Calculated properties

| formula | symmetry | case | method | remark | result |
|---|---|---|---|---|---|
| α-quartz SiO2(0001) with 9.7 geminal silanols per nm² | - | etch step (*O)2SiF(OH) + HF(g) + NH3(g) → (*O)2SiF2 + H2O(g) + NH3(g) (HF replacing OH, with NH3 as the proton's relay), 1.44 nm² cell | RPBE//r2SCAN+rVV10 | not checked against measurements; a proton is already shared or passed in the adsorbed state | coadsorption energy E_coads of both reactant molecules (negative = bound) -0.68 eV |
| monoclinic hafnium(IV) oxide | P21/c | niobium-silicon pair (Nb_{Hf}–Si_{Hf}), charge -2, spin 1/2, about C1 symmetry, nucleus: Hf with 7 O at 2.04 to 2.23 Å, 5.21 Å from the atom with the most spin | PBEsol on HSE06 geometries | hardly checked against measurements for such a metal; may be spin-contaminated; the isotropic part lacks core polarization | A_iso(¹⁷⁷Hf) -15.3 MHz; ¹⁷⁷Hf anisotropic hyperfine parameter b (A∥ = a + 2b) -0.89 MHz |
| amorphous In-Zn oxide (In:Zn = 5:1) | - | In atom (bonded to 6 O and 1 H; to 6 O without the defect; 1.91 Å from the defect) at an O vacancy with one H 2.3 Å away (charge -1; as H on metal; the missing O was bonded to 1 In and 2 Zn; the metals nearest to the vacant site are Zn at 1.5 Å, Zn at 1.6 Å, In at 1.8 Å, In at 3.0 Å and In at 3.7 Å) | LAK on r2SCAN geometries | such values missed their lab check, which had only other elements; a learned potential made the glass; it may ionize in a larger cell; metals trap two of the electrons, and in HSE06 such forms are almost never as stable as charge +1; the sign means little, as η is near 1 | ¹¹⁵In quadrupolar coupling constant C_Q 218 MHz |
| amorphous gallium-zinc oxide (1:2 Ga:Zn) | - | O atom (bonded to 2 Ga and 1 Zn; to 2 Ga and 2 Zn without the defect; 3.07 Å from the defect) at an O vacancy (charge 0; the missing O was bonded to 4 Zn; nearest metals Zn at 1.4 Å, Zn at 1.4 Å, Zn at 1.7 Å, Zn at 3.1 Å and Zn at 3.4 Å) | LAK on r2SCAN geometries | such values missed their lab check; a learned potential made the glass | ¹⁷O quadrupole coupling constant (C_Q) 3.59 MHz |
| Si(100)-(2×1), with one H on each dimer atom | - | etch step I(g) → I (on its neighbour Si), with the surface's Si-Si (the named bond) parted, and Si-H formed (the first reaction of I• near the Si-Si dimer bond of (*Si)2(*SiH)SiI), 1.18 nm² cell | rev-vdW-DF2//r2SCAN+rVV10 | r2SCAN+rVV10 missed its lab check on barriers; a barrierless path may exist; another bond may react more easily; semilocal DFT tends to lower or remove radicals' barriers; the etchant has already bound at the start; the saddle covers only part of the step; the saddle may be that of another motion | reverse barrier 0.27 eV |
| β-ZrF4 (100) surface | - | top Zr atom (originally bonded to 6 F) carrying 4 tfac (the surface has 4 F fewer; tfac = trifluoroacetylacetonate), lateral cell area of 1.54 nm² | r2SCAN+rVV10 | a state may be metastable; crowded by its periodic images | atoms-in-molecules (AIM) Bader charge of Zr 2.81 e; total Bader charge on the ligands -2.50 e; outward atomic displacement of Zr 1.64 Å; shortest surface bond of the Zr atom 2.08 Å; number of bonds still linking the Zr atom to the surface 2 |
| gallium mononitride (GaN) | - | lithium-beryllium pair (Li_{Ga}–Be_{i}), charge +1, spin 1/2, about Cs symmetry, nucleus: Ga with 4 N at 1.94 to 1.95 Å, 4.73 Å from the atom with the most spin, mean of 2 alike | HSE06 hybrid DFT | - | CQ(⁶⁹Ga) -3.39 MHz; EFG asymmetry parameter η 0.80; spin density integrated over the atom's Voronoi cell 0.002 electrons; Np↑ − Np↓ in the atom's PAW sphere 0.002 electrons; d contribution to the site's PAW-sphere spin magnetisation 0.001 electrons |
| magnesium monoxide (MgO) | - | chromium substituting for magnesium (Cr_{Mg}), charge state 0, 4 unpaired spins | r2SCAN + T-matrix and Boltzmann transport | this method missed its lab check; leaves out scattering by the defect's spin or reorientation; may not be converged in the phonon mesh | number density of defects degrading the 300 K lattice thermal conductivity by 10% 2.5e+19 cm⁻³; number density of defects degrading the 300 K lattice thermal conductivity by 50% 5.2e+20 cm⁻³ |
| bare monoclinic ZrO2(-111) | - | C atom (bonded to 3 H and C; 1.8 Å above the adsorbate-free surface's top heavy atom) of intact adsorbed GaEt3, coverage 0.75 per nm² | PBEsol ΔSCF on r2SCAN+rVV10 geometries | its lab check passed, but had no case like this | BE(C 1s) relative to E_vac of the surface prior to adsorption (single-line experimental calibration) 289.59 eV |
| Ni2Al3 | P-3m1 | Ta on Ni's site | optB86b-vdW on r2SCAN geometries | not checked against measurements; may not be converged with the cell's size | solution energy of Ta relative to bulk Ta and bulk Ni 3.93 eV |
| reaction Ti(CH3NCH2)(N(CH3)2)2(Cp)* → Ti(N(CH3)2)2(Cp)* + CH3NCH2* on Si/Ti-terminated C54-TiSi2(131) (axes a < b < c) | - | - | harmonic transition-state theory on optB88-vdW//rev-vdW-DF2 | the same calculation in rev-vdW-DF2 missed its lab check on barriers; a bond is so stretched that an adsorbate may be little more than its pieces; the barrier may be too low, as DFT didn't follow the whole path; an earlier saddle may be higher | log10 kf(200 °C) in s⁻¹ 8.8; log10 kf(300 °C) in s⁻¹ 9.4; log10 kf(400 °C) in s⁻¹ 9.9 |
| gaseous Fe(CO)2 | - | name: dicarbonyliron | binary-encounter-Bethe (BEB) theory on G0W0 levels//ωB97X-D3(BJ) | not checked against measurements | σ_ion (total, electron impact, 50 eV) 9.56 Å²; σ_ion (total, electron impact, 70 eV) 10.6 Å²; σ_ion (total, electron impact, 100 eV) 10.9 Å²; σ_ion (total, electron impact, 200 eV) 9.56 Å²; σ_ion (total, electron impact, 500 eV) 6.21 Å²; σ_ion (total, electron impact, 1000 eV) 3.93 Å² |
| Ni | Fm-3m | interstitial S, ferromagnetic, under 1 bar each of H2S and H2, if no compound forms | r2SCAN on rescaled RPBE geometries | not checked against measurements; this functional tends to overestimate metals' moments | log10 of the equilibrium concentration of dissolved S in atoms per host atom at 100 °C -39.1; log10 of the equilibrium concentration of dissolved S in atoms per host atom at 400 °C -23.0; log10 of the equilibrium concentration of dissolved S in atoms per host atom at 800 °C -15.4 |
| α-Al2O3(0001) bearing 15.3 bridging OH per nm² (hydroxylated) | - | reaction O-H* + Ta(OEt)5 → O-Ta(OEt)4* + EtOH (first ligand exchange), periodic cell with a 1.37 nm² cross section | HSE06-D3(BJ)//r2SCAN+rVV10 | r2SCAN+rVV10 missed its lab check on barriers; the path ends above the lowest product, and the step's own rise may be far lower | effective barrier with desorption included (largest climb from any state to a later one along the reaction path) 1.48 eV |
| dissociation of gaseous Mn(CF3)(CO)5 into Mn(CO)5 and CF3 | - | - | ωB97M-V//ωB97X-D3(BJ) | not checked against measurements; far from the other functionals | bond dissociation energy at 0 K 2.68 eV |
| Ge(100)-(2×1), with one OH and one H on each dimer, and every OH on the same side of the row | - | gain peak (mostly the rock of CH3 bonded to N; the lower in wavenumber of 2 such) in the infrared difference spectrum (after less before, reacting groups only, field normal to the surface, 20 cm-1 line width) of the step O-H* + Hf(NMe2)4 → O-Hf(NMe2)3* + HNMe2, 1.3 nm² cell | r2SCAN+rVV10 | not checked against measurements; the product may have lower forms | IR intensity increase ΔI per cell, as one line of the same peak height 8.5 km/mol |